{"formula": "Sc16Ge15MoO56", "sg": "C2/m", "xc": "r²SCAN", "density ρ [g cm⁻³]": 5.20, "energy relative to competing phases [meV/atom]": 17, "cohesive energy of the solid [eV per atom]": 6.03}
{"formula": "TiTaN", "sg": "P3m1", "xc": "r²SCAN", "density ρ [g cm⁻³]": 10.52, "energy relative to competing phases [meV/atom]": 45, "cohesive energy of the solid [eV per atom]": 7.05, "DOS(EF) [per eV per atom]": 0.26}